Calculated properties

formula & case & method & remark & result \\
\hline
hydroxylated low-cristobalite SiO2(101) with 4.9 non-geminal silanols per nm² & etch step (*CH2)2(*O)SiF + H(g) → (*CH2)(*O)SiHF + *CH2• (H• breaking the Si-C back bond, from the Si side; CH2 in place of two of the site's O neighbours), lateral cell area of 1.63 nm² & transition-state theory on HSE06-D3(BJ)//r2SCAN+rVV10 & this method missed its lab check on barriers; semilocal DFT tends to lower or remove radicals' barriers & lg(r/s⁻¹) per free surface site at 25 °C, starting from the gas at a pressure of 1 Torr -9.7; lg(r/s⁻¹) per free surface site at 250 °C, starting from the gas at a pressure of 1 Torr -3.6; lg(r/s⁻¹) per free surface site at 600 °C, starting from the gas at a pressure of 1 Torr -0.4 \\
an O vacancy holding one H in amorphous InGaZnO4 of low density (5.53 g/cm³) & charge 0, with H bonded to In at 1.80 Å, In at 2.04 Å, and 2.82 Å from the nearest O & r2SCAN & a learned potential made the glass & Bader charge on H -0.43 e \\
hydroxylated monoclinic HfO2(-111) with terminal and bridging OH densities of 2.3 and 2.3 nm⁻² respectively & band of the symmetric C-H stretch of CH3 bonded to C (one mode per cell) at the reacting site after the step OH* + EtSH → SEt* + H2O, lateral cell size 1.3 nm² & PBEsol & such values missed their lab check in r2SCAN+rVV10; the product may have lower forms & vibrational frequency in the harmonic approximation 2936 1/cm \\
diamond cubic Si & nearest-neighbor Si(i)–Ge(Si) pair, charge -1, spin 1/2, about Cs symmetry, nucleus: Si with 4 Si at 2.33 to 2.35 Å, 3.99 Å from the atom with the most spin, mean of 2 alike & HSE06 & probably depends on the cell's size; sensitive to the k-mesh; the isotropic part lacks core polarization & eigenvalue of A(²⁹Si) closest to zero -35.7 MHz; middle principal silicon-29 HFC value by magnitude -36.0 MHz; ²⁹Si A-tensor eigenvalue of greatest magnitude -37.0 MHz \\